Calculated properties

DFT (r2SCAN) predicts that a Ga atom (bonded to 4 O; 3.55 Å from the defect) at interstitial H (charge +1; as a hydroxyl; nearest metals In at 2.6 Å, In at 2.7 Å, Ga at 3.0 Å, Ga at 3.0 Å and Zn at 3.4 Å) in InGaZnO4 in the amorphous phase (remark: such values missed their lab check; a learned potential made the glass) has a quadrupole coupling C_Q of ⁷¹Ga of -8.8 MHz and a field-gradient asymmetry η of 0.34. DFT (r2SCAN) predicts that a Ga atom (bonded to 6 O; to 5 O without the defect; 3.97 Å from the defect) at an O vacancy (charge 0; the missing O was bonded to 3 Ga; nearest metals Ga at 1.7 Å, Ga at 1.9 Å, Ga at 3.1 Å, Ga at 3.2 Å and Ga at 3.7 Å) in amorphous Ga2O3 (remark: such values missed their lab check; a learned potential made the glass; includes a lasting rearrangement of the glass) has a quadrupole coupling C_Q of ⁷¹Ga of 12.9 MHz and a field-gradient asymmetry η of 0.40. LAK on r²SCAN geometries gives a Ga atom (bonded to 4 O at 1.84 to 1.94 Å) in amorphous 1:3:2 indium-gallium-zinc oxide (pristine structure from quench run 3) (remark: such values missed their lab check; a learned potential made the glass) a quadrupole coupling C_Q of ⁷¹Ga of 33.0 MHz. LAK on r²SCAN geometries predicts that a Ga atom (bonded to 4 O at 1.75 to 1.94 Å) in amorphous In-Ga-Zn oxide (In:Ga:Zn = 1:1:2) (defect-free, quenched sample 6) (remark: such values missed their lab check; a learned potential made the glass) has a quadrupole coupling C_Q of ⁷¹Ga of -33.4 MHz. HSE06 on r²SCAN geometries predicts that a Ga atom (bonded to 4 O; 3.69 Å from the defect) at an O vacancy holding one H (charge -1; as H on metal; the missing O was bonded to 3 In and 1 Ga; nearest metals Ga at 2.3 Å, In at 2.3 Å, In at 2.4 Å, In at 2.5 Å and Zn at 3.1 Å) in amorphous 1:2:1 indium-gallium-zinc oxide (remark: such values missed their lab check; a learned potential made the glass; it may ionize in a larger cell; metals trap two of the electrons, and in HSE06 such forms are almost never as stable as charge +1; includes a lasting rearrangement of the glass) has a quadrupole coupling C_Q of ⁷¹Ga of 16.7 MHz.